Relaxed structures from a DFT study of Si on P's site at the Ga core of the 90° Shockley partial in GaP (F-43m)

They can include metastable forms and reference structures, such as a clean host or a free molecule. Learned potentials proposed many of the starting structures, and made any amorphous part.

The defect in the dipole's cell (Ga288P287Si, charge -1), relaxed in r2SCAN:
576
Lattice="18.8726 -18.9398 0.0166 21.1277 18.9398 -0.0294 0 0 15.4207" pbc="T T T"
P 19.667 -16.176 0.049
Ga 21.86 -15.367 0.043
P 15.078 -13.025 0.032
P 21.756 -13.006 0.025
Ga 17.305 -12.23 0.028
Ga 23.942 -12.169 0.011
P 10.56 -9.872 0.033
P 17.278 -9.863 0.016
Ga 12.805 -9.076 0.012
Ga 19.505 -9.072 0.01
Ga 28.384 -5.949 -0.001
Ga 8.316 -5.844 0.028
P 34.843 -3.637 0.002
P 8.306 -3.457 0.034
Ga 3.692 -2.761 0.045
P 36.775 -0.422 0.006
P 34.093 2.704 0.029
P 7.321 2.88 0.013
Ga 29.43 3.457 0.05
Ga 36.316 3.55 0.02
P 16.028 5.905 -0.014
P 22.677 5.925 -0.01
P 29.432 5.852 0.021
Ga 18.246 6.7 -0.012
Ga 24.926 6.705 -0.005
Ga 31.68 6.672 0.009
P 18.283 9.06 -0.002
P 24.967 9.077 0.001
Ga 13.884 9.829 0.009
Ga 20.5 9.857 -0.003
Ga 27.209 9.874 0.012
P 13.858 12.17 0.043
P 20.474 12.218 0.005
P 27.206 12.256 0.006
Ga 16.057 12.96 -0.005
Ga 22.692 13.013 0.005
P 22.601 15.374 0.012
Ga 18.139 16.15 0.004
P 3.377 -0.4 0.123
Ga 1.129 0.404 0.083
Ga 7.619 0.564 0.123
Ga 30.678 -2.885 0.172
P 31.283 -0.596 0.684
P 33.313 -0.592 1.689
P 27.669 -0.458 1.798
P 14.404 -0.377 1.846
Ga 23.392 0.405 1.834
Ga 10.507 0.65 1.769
P 25.037 -12.944 1.935
P 13.911 -9.886 1.948
P 20.612 -9.863 1.936
P 27.217 -9.835 1.913
Ga 16.152 -9.084 1.945
Ga 22.823 -9.06 1.931
Ga 29.443 -9.126 1.917
P 29.434 -6.799 1.916
P 16.195 -6.709 1.939
P 22.854 -6.705 1.919
Ga 11.726 -5.885 1.912
Ga 18.439 -5.921 1.928
Ga 25.071 -5.926 1.911
P 18.561 -3.554 1.922
P 25.16 -3.568 1.895
P 11.801 -3.518 1.857
Ga 33.756 -2.91 1.942
Ga 20.808 -2.751 1.904
Ga 27.38 -2.817 1.898
Ga 14.096 -2.735 1.9
P 21.117 -0.396 1.885
Ga 16.676 0.393 1.881
Ga 37.774 0.4 1.949
P 16.986 2.748 1.902
P 23.685 2.757 1.891
P 10.464 2.952 1.915
Ga 32.84 3.412 1.943
Ga 25.977 3.509 1.897
Ga 12.701 3.633 1.908
Ga 19.22 3.552 1.904
Ga 6.229 3.662 1.949
P 32.792 5.823 1.933
P 19.339 5.914 1.916
P 26.051 5.888 1.914
P 12.745 5.968 1.912
Ga 14.964 6.708 1.918
Ga 21.569 6.712 1.918
Ga 8.362 6.774 1.885
P 14.979 9.05 1.933
P 21.613 9.076 1.927
P 28.335 9.057 1.939
Ga 17.183 9.849 1.928
Ga 23.845 9.87 1.928
P 17.148 12.202 1.937
P 23.831 12.24 1.934
Ga 19.349 13.001 1.932
Ga 26.065 13.046 1.936
P 19.245 15.358 1.936
Ga 21.44 16.163 1.932
P 21.14 18.526 1.944
P 16.336 -16.18 1.97
Ga 18.547 -15.377 1.97
P 18.431 -13.018 1.955
Ga 13.913 -12.274 1.958
Ga 20.643 -12.223 1.95
Ga 9.44 -9.047 1.962
P 9.458 -6.65 1.956
Ga 31.635 -6.052 2.015
P 4.875 -3.52 1.972
Ga 7.121 -2.688 1.98
Ga 4.504 0.424 2.023
P 30.483 2.645 2.031
P 4.086 2.772 1.956
Ga 28.31 6.663 1.952
P 31.593 -3.723 2.122
P 6.842 -0.31 2.144
Ga 29.837 0.344 2.267
P 11.261 -0.386 3.705
Ga 26.603 0.362 3.717
Ga 26.11 -9.095 3.846
P 26.111 -6.761 3.841
P 19.543 -6.718 3.85
Ga 28.335 -6.083 3.842
Ga 21.765 -5.915 3.843
P 28.323 -3.768 3.812
P 21.88 -3.555 3.828
Ga 24.107 -2.764 3.818
Ga 10.728 -2.714 3.8
Ga 17.459 -2.747 3.845
P 17.731 -0.39 3.84
P 24.378 -0.408 3.792
P 36.614 -0.419 3.812
Ga 20.017 0.402 3.818
Ga 34.304 0.366 3.815
P 27.068 2.702 3.847
P 13.725 2.768 3.824
P 20.317 2.757 3.824
Ga 22.574 3.55 3.822
Ga 15.94 3.552 3.839
P 16.034 5.91 3.848
P 22.685 5.917 3.837
P 9.448 6.061 3.826
Ga 18.249 6.704 3.847
Ga 24.934 6.7 3.842
Ga 11.672 6.753 3.843
P 11.668 9.082 3.842
P 19.655 -16.182 3.897
Ga 21.851 -15.376 3.901
P 15.069 -13.04 3.883
P 21.744 -13.02 3.879
Ga 17.298 -12.243 3.879
Ga 23.937 -12.209 3.879
P 10.56 -9.882 3.885
P 17.277 -9.876 3.868
P 23.902 -9.863 3.861
Ga 12.799 -9.063 3.876
Ga 19.503 -9.081 3.862
P 12.827 -6.676 3.863
Ga 15.082 -5.89 3.863
Ga 8.341 -5.804 3.891
P 34.824 -3.601 3.905
P 15.177 -3.512 3.861
P 8.355 -3.386 3.904
Ga 3.658 -2.768 3.886
P 3.336 -0.405 3.892
Ga 1.088 0.396 3.882
Ga 13.49 0.404 3.852
P 34.052 2.724 3.858
P 7.263 2.912 3.888
Ga 36.297 3.532 3.856
Ga 9.425 3.75 3.873
P 29.42 5.854 3.903
Ga 31.679 6.658 3.868
P 18.279 9.062 3.856
P 24.976 9.077 3.851
Ga 13.889 9.811 3.869
Ga 20.495 9.859 3.854
Ga 27.219 9.883 3.863
P 13.869 12.139 3.905
P 20.462 12.219 3.861
P 27.224 12.275 3.862
Ga 16.044 12.984 3.871
Ga 22.678 13.009 3.857
P 22.574 15.37 3.859
Ga 18.119 16.165 3.856
Ga 30.448 -2.922 4.038
Ga 29.4 3.464 3.952
Ga 7.734 0.619 4.188
P 29.861 -0.613 4.474
Ga 9.918 0.609 5.311
P 27.818 -0.621 5.47
Ga 27.334 -2.925 5.729
P 21.111 -0.397 5.739
Ga 23.357 0.409 5.734
P 10.514 2.857 5.722
P 16.3 -16.191 5.819
Ga 18.52 -15.395 5.821
P 18.417 -13.032 5.81
P 25.029 -12.968 5.817
Ga 13.946 -12.242 5.814
Ga 20.63 -12.236 5.806
P 13.931 -9.868 5.798
P 20.6 -9.875 5.792
P 27.208 -9.836 5.781
Ga 9.443 -9.056 5.815
Ga 16.167 -9.076 5.793
Ga 22.809 -9.072 5.785
Ga 29.433 -9.114 5.788
P 29.421 -6.787 5.791
P 9.453 -6.656 5.816
P 16.209 -6.707 5.777
P 22.835 -6.719 5.774
Ga 25.051 -5.953 5.767
Ga 31.628 -6.033 5.838
Ga 18.449 -5.918 5.775
Ga 11.71 -5.849 5.797
P 4.812 -3.566 5.81
P 18.574 -3.555 5.759
P 25.116 -3.603 5.751
P 11.762 -3.452 5.8
Ga 20.817 -2.751 5.758
Ga 33.695 -2.789 5.824
Ga 7.024 -2.713 5.815
Ga 14.08 -2.693 5.81
P 33.381 -0.435 5.78
Ga 16.659 0.401 5.801
Ga 37.712 0.383 5.775
P 4.056 2.764 5.819
P 17.01 2.755 5.766
P 23.666 2.761 5.756
Ga 19.24 3.548 5.758
Ga 25.946 3.532 5.755
Ga 32.919 3.519 5.824
Ga 6.219 3.627 5.834
Ga 12.718 3.602 5.763
P 12.75 5.949 5.759
P 19.349 5.913 5.769
P 26.041 5.903 5.775
P 32.841 5.894 5.795
Ga 14.963 6.712 5.782
Ga 21.577 6.704 5.767
Ga 28.3 6.68 5.816
Ga 8.35 6.773 5.768
P 14.978 9.056 5.8
P 21.61 9.067 5.777
P 28.33 9.066 5.798
Ga 17.182 9.857 5.784
Ga 23.84 9.852 5.779
P 17.144 12.21 5.798
P 23.809 12.217 5.782
Ga 19.343 13.017 5.786
Ga 26.036 13.013 5.784
P 19.235 15.377 5.789
Ga 21.433 16.173 5.786
P 21.129 18.536 5.777
P 31.577 -3.71 5.899
P 6.483 -0.393 5.901
P 14.363 -0.333 5.896
Ga 4.298 0.397 5.862
P 30.669 2.716 5.874
Ga 31.156 0.401 6.112
P 9.768 -0.392 7.447
Ga 26.861 0.363 7.543
Ga 10.409 -2.69 7.641
P 24.523 -0.405 7.6
P 15.074 -13.04 7.743
P 21.738 -13.021 7.736
Ga 17.299 -12.24 7.74
Ga 23.925 -12.188 7.729
P 10.562 -9.88 7.746
P 17.278 -9.872 7.723
P 23.901 -9.845 7.716
Ga 12.804 -9.076 7.725
Ga 19.503 -9.077 7.72
Ga 26.108 -9.069 7.704
P 12.847 -6.694 7.7
P 19.543 -6.711 7.706
P 26.118 -6.735 7.701
Ga 28.332 -6.006 7.713
Ga 8.269 -5.894 7.743
Ga 15.102 -5.916 7.705
Ga 21.767 -5.909 7.702
P 28.355 -3.68 7.689
P 15.229 -3.552 7.688
P 8.184 -3.529 7.748
P 21.889 -3.545 7.688
Ga 17.495 -2.761 7.691
Ga 24.121 -2.749 7.681
P 17.823 -0.41 7.672
P 36.698 -0.413 7.728
Ga 20.055 0.404 7.666
P 27.109 2.718 7.654
P 34.069 2.698 7.74
P 7.331 2.779 7.723
P 20.326 2.76 7.688
P 13.813 2.892 7.697
Ga 36.29 3.53 7.732
Ga 16.004 3.618 7.696
Ga 22.574 3.557 7.687
Ga 9.482 3.655 7.662
P 29.432 5.848 7.739
P 22.68 5.918 7.699
P 9.455 5.991 7.673
P 16.072 5.958 7.705
Ga 11.67 6.732 7.686
Ga 18.278 6.734 7.699
Ga 24.926 6.692 7.706
Ga 31.684 6.658 7.733
P 11.669 9.064 7.69
P 18.295 9.085 7.708
P 24.958 9.061 7.711
Ga 13.877 9.843 7.726
Ga 27.196 9.85 7.727
Ga 20.507 9.872 7.705
P 20.469 12.23 7.71
P 27.171 12.222 7.718
Ga 16.03 13.009 7.72
Ga 22.684 13.016 7.711
P 22.579 15.375 7.712
Ga 18.105 16.17 7.72
P 19.637 -16.187 7.752
Ga 21.83 -15.382 7.754
P 34.799 -3.584 7.751
Ga 30.535 -2.889 7.828
Ga 3.664 -2.763 7.75
P 3.32 -0.407 7.818
Ga 34.411 0.315 7.797
Ga 1.071 0.39 7.762
Ga 7.575 0.393 7.813
Ga 29.427 3.45 7.775
P 13.843 12.183 7.763
Ga 13.372 0.594 7.9
P 30.871 -0.661 8.092
Ga 11.168 0.598 9.008
P 11.782 -3.445 9.509
Ga 23.404 0.401 9.544
P 25.037 -12.974 9.637
P 20.607 -9.867 9.648
P 27.214 -9.836 9.621
Ga 22.815 -9.061 9.643
Ga 29.441 -9.116 9.629
P 29.435 -6.791 9.627
P 16.203 -6.716 9.639
P 22.843 -6.706 9.633
Ga 18.444 -5.922 9.635
Ga 25.059 -5.928 9.627
Ga 11.717 -5.837 9.594
P 18.574 -3.556 9.625
P 25.145 -3.573 9.617
Ga 27.364 -2.825 9.61
Ga 14.129 -2.711 9.594
Ga 20.819 -2.748 9.615
P 27.639 -0.468 9.567
P 14.638 -0.392 9.62
P 21.133 -0.394 9.59
Ga 16.83 0.397 9.623
P 10.552 2.843 9.553
P 17.037 2.761 9.619
P 23.69 2.756 9.606
Ga 25.983 3.505 9.61
Ga 6.232 3.618 9.62
Ga 19.252 3.561 9.62
Ga 12.715 3.683 9.601
P 19.357 5.922 9.625
P 26.054 5.885 9.627
P 12.764 6.007 9.626
Ga 14.979 6.736 9.631
Ga 21.581 6.717 9.627
Ga 8.355 6.774 9.587
P 14.986 9.075 9.646
P 21.615 9.08 9.634
Ga 17.188 9.869 9.635
Ga 23.844 9.869 9.638
P 17.149 12.218 9.64
P 23.819 12.236 9.641
Ga 19.349 13.014 9.639
Ga 26.049 13.036 9.649
P 19.246 15.367 9.637
Ga 21.44 16.166 9.641
P 16.326 -16.188 9.682
Ga 18.533 -15.385 9.681
P 18.428 -13.023 9.667
Ga 13.912 -12.285 9.67
Ga 20.638 -12.228 9.662
P 13.916 -9.896 9.651
Ga 16.156 -9.09 9.651
Ga 9.444 -9.047 9.674
P 9.458 -6.646 9.662
Ga 31.623 -5.975 9.722
P 4.84 -3.536 9.682
Ga 7.07 -2.695 9.718
Ga 33.734 -2.711 9.687
P 33.322 -0.423 9.716
Ga 4.461 0.407 9.731
Ga 37.788 0.388 9.652
P 30.503 2.615 9.737
P 4.071 2.761 9.658
Ga 32.861 3.376 9.682
P 32.797 5.803 9.654
Ga 28.317 6.655 9.671
P 28.338 9.052 9.654
P 21.158 18.528 9.66
P 31.582 -3.646 9.786
P 6.744 -0.336 9.864
Ga 29.864 0.304 9.908
P 11.332 -0.349 11.204
Ga 26.573 0.371 11.444
P 12.831 -6.677 11.534
Ga 28.339 -6.071 11.55
P 28.336 -3.758 11.526
P 21.88 -3.552 11.549
P 15.2 -3.536 11.546
Ga 17.479 -2.754 11.549
Ga 24.107 -2.763 11.541
Ga 10.778 -2.651 11.492
P 24.359 -0.407 11.525
Ga 13.54 0.379 11.522
Ga 20.074 0.404 11.546
Ga 34.565 0.354 11.475
P 13.737 2.763 11.511
P 20.332 2.762 11.548
Ga 15.942 3.552 11.537
Ga 22.582 3.556 11.538
Ga 9.46 3.706 11.472
P 9.46 6.034 11.501
Ga 11.671 6.769 11.544
P 19.658 -16.182 11.61
Ga 21.855 -15.379 11.604
P 15.085 -13.029 11.596
P 21.748 -13.021 11.589
Ga 17.307 -12.233 11.591
Ga 23.942 -12.21 11.57
P 10.561 -9.885 11.595
P 17.282 -9.869 11.579
P 23.906 -9.862 11.566
Ga 12.8 -9.064 11.566
Ga 19.506 -9.076 11.574
Ga 26.113 -9.091 11.553
P 26.115 -6.757 11.552
P 19.543 -6.713 11.564
Ga 15.09 -5.905 11.56
Ga 21.765 -5.911 11.559
Ga 8.351 -5.785 11.596
P 34.85 -3.594 11.577
P 8.384 -3.366 11.603
Ga 3.666 -2.766 11.608
P 3.369 -0.401 11.643
P 17.825 -0.403 11.579
P 36.81 -0.413 11.614
Ga 1.118 0.399 11.609
P 27.07 2.702 11.564
P 34.1 2.712 11.599
P 7.284 2.892 11.565
Ga 36.311 3.546 11.578
P 29.43 5.83 11.62
P 16.043 5.912 11.554
P 22.69 5.924 11.55
Ga 18.255 6.706 11.551
Ga 24.937 6.707 11.551
Ga 31.683 6.653 11.576
P 11.669 9.098 11.554
P 18.286 9.063 11.558
P 24.979 9.085 11.561
Ga 13.888 9.84 11.576
Ga 20.499 9.862 11.562
Ga 27.223 9.892 11.573
P 13.87 12.173 11.602
P 20.468 12.221 11.566
P 27.232 12.285 11.57
Ga 16.054 13.002 11.573
Ga 22.683 13.013 11.569
P 22.582 15.374 11.572
Ga 18.151 16.169 11.576
Ga 30.466 -2.903 11.729
Ga 29.421 3.424 11.658
Ga 7.781 0.595 11.829
P 29.913 -0.603 12.252
Ga 10.012 0.618 12.866
P 27.833 -0.597 13.179
Ga 27.361 -2.898 13.436
P 33.524 -0.442 13.421
P 10.498 2.886 13.377
Ga 12.696 3.611 13.421
Ga 8.371 6.767 13.447
P 16.333 -16.181 13.542
Ga 18.544 -15.38 13.539
P 18.431 -13.019 13.523
P 25.041 -12.95 13.512
Ga 13.95 -12.233 13.517
Ga 20.643 -12.226 13.516
P 13.929 -9.859 13.501
P 20.609 -9.865 13.504
P 27.223 -9.835 13.481
Ga 16.166 -9.073 13.503
Ga 22.819 -9.064 13.492
Ga 29.442 -9.097 13.5
Ga 9.444 -9.047 13.521
P 29.44 -6.765 13.499
P 16.206 -6.707 13.489
P 22.846 -6.711 13.486
P 9.465 -6.648 13.518
Ga 31.648 -6.012 13.547
Ga 11.732 -5.876 13.475
Ga 18.446 -5.92 13.489
Ga 25.064 -5.944 13.479
P 18.57 -3.558 13.478
P 25.142 -3.594 13.471
P 4.856 -3.54 13.526
P 11.807 -3.508 13.462
Ga 20.813 -2.752 13.476
Ga 33.761 -2.805 13.496
Ga 7.094 -2.708 13.539
Ga 14.101 -2.747 13.488
P 14.426 -0.39 13.532
P 21.112 -0.398 13.483
Ga 16.702 0.395 13.497
Ga 23.344 0.418 13.461
Ga 37.858 0.405 13.518
P 16.993 2.749 13.475
P 4.08 2.772 13.525
P 23.667 2.768 13.474
Ga 19.229 3.55 13.473
Ga 25.945 3.545 13.462
Ga 32.952 3.526 13.52
Ga 6.235 3.652 13.49
P 19.344 5.913 13.48
P 26.041 5.913 13.486
P 32.846 5.899 13.508
P 12.751 5.955 13.457
Ga 14.961 6.712 13.478
Ga 21.574 6.709 13.479
Ga 28.302 6.681 13.518
P 14.981 9.057 13.499
P 21.614 9.073 13.487
P 28.333 9.07 13.505
Ga 17.188 9.845 13.487
Ga 23.845 9.863 13.49
P 17.161 12.193 13.49
P 23.825 12.231 13.494
Ga 19.358 13.005 13.499
Ga 26.056 13.033 13.496
P 19.264 15.361 13.502
Ga 21.459 16.169 13.508
P 21.224 18.537 13.531
P 31.62 -3.676 13.603
Ga 4.383 0.413 13.601
P 30.707 2.683 13.604
P 6.626 -0.368 13.653
Ga 31.348 0.38 13.843
Si 10.666 -0.31 15.056
Ga 26.832 0.381 15.227
P 24.514 -0.401 15.313
Ga 34.552 0.353 15.339
Ga 9.493 3.687 15.332
P 23.923 -9.824 15.422
Ga 26.138 -9.049 15.408
P 12.845 -6.7 15.41
P 19.542 -6.708 15.421
P 26.162 -6.701 15.408
Ga 15.098 -5.92 15.421
Ga 21.769 -5.91 15.413
P 15.217 -3.556 15.409
P 28.449 -3.588 15.404
P 21.889 -3.547 15.402
Ga 17.481 -2.767 15.407
Ga 10.613 -2.68 15.371
Ga 24.121 -2.748 15.387
P 17.786 -0.413 15.406
Ga 20.026 0.405 15.396
Ga 13.187 0.465 15.369
P 27.108 2.729 15.36
P 13.679 2.791 15.382
P 20.313 2.76 15.402
Ga 15.915 3.545 15.398
Ga 22.565 3.563 15.398
P 9.462 6.014 15.377
Ga 11.68 6.732 15.388
P 11.674 9.063 15.399
